formula; symmetry; system; functional; mean separation ⟨d⟩ between selenium and its 6 closest neighbors [Å]
Pd6SeS; No. 38; superlattice with 1/1 periodicity; r2SCAN; 2.427